Computed values

At the LDA level, VW2NbC4 in Cmmm shows a density of states within about 0.2 eV of the Fermi energy of 0.492 states/eV per atom. At the OFR2 level, ruthenium aluminide in P4/mmm shows a density of states within about 0.4 eV of the Fermi energy of 0.763 states/eV per atom. At the MACE-MPA-0 (machine-learned potential) level, AgPbBr3 in Pm shows a compression modulus of 16 GPa. At the r²SCAN level, In3Ga2P5 in Imm2 shows a computed energy band gap of 1.3 eV. According to LDA, Sb2SnSe5 in P1 (biaxially strained by -2.4% in the (001) plane) has a computed energy band gap of 1.0 eV. According to SevenNet-l3i5 (machine-learned potential), Cu2CdSiSeTe3 in Cm has a minimum optical phonon frequency ω_min at the Γ point (imaginary modes negative) of 44.50 cm^-1. At the MACE-MPA-0 (machine-learned potential) level, Zr2TiRh in P4/mmm shows a formation energy of -0.4 eV atom⁻¹. At the r2SCAN+rVV10+SOC level, hafnium diantimonide in P4/nmm (shear strain of +4.5% between the [110] and [001] directions) shows a computed energy band gap of 0.0 eV.